We ran PET-MAD-S 1.6 (machine-learned potential) on the (11-20) surface of Pb3 S2 Se1 (P-3m1, No. 164) (film thickness 4.2 Å) and found that its γ<sub>surf</sub> is 0.22 J m⁻².